Compound, Symmetry, System, Theory, Surface energy per unit area [J m-2]
Cu2Ni5Ta(114) slab, "I4/mmm, tetragonal", non-spin-polarized, r²SCAN, 2.2
YCu2Sb2, Cmcm, (151) surface, r²SCAN+rVV10, 1.0